With r2SCAN meta-GGA, we obtain for C8H8Br [C222] a width of the clear window above the lowest plasmon of 3.29 eV, a width of the hyperbolic range of photon energy of 3.76 eV, a chroma C* of 7, a lightness L* of 84, a redness a* of -2 and a yellowness b* of 7.